Formula	Case	Functional	Remark	Result
Ru(0001) surface with adsorbed Ru(acac)(CO)	acac: acetylacetonate	rev-vdW-DF2	-	shortest bond from adsorbate Ru to surface Ru 2.44 Å; shortest bond from adsorbate O to surface Ru 2.22 Å; shortest bond from adsorbate C to surface Ru 2.03 Å; longest C-C bond length within the adsorbate 1.50 Å; longest Ru-O bond length within the adsorbate 2.16 Å; longest C-O bond length within the adsorbate 1.30 Å
(2,4-dimethylpentadienyl)(ethylcyclopentadienyl)ruthenium adsorbed on bare RuAl(110)	undissociated, 1.00 molecules/nm²	vdW-DF2	partly dissociated, with a bond stretched by over 18%	shortest bond from adsorbate Ru to surface Ru 2.85 Å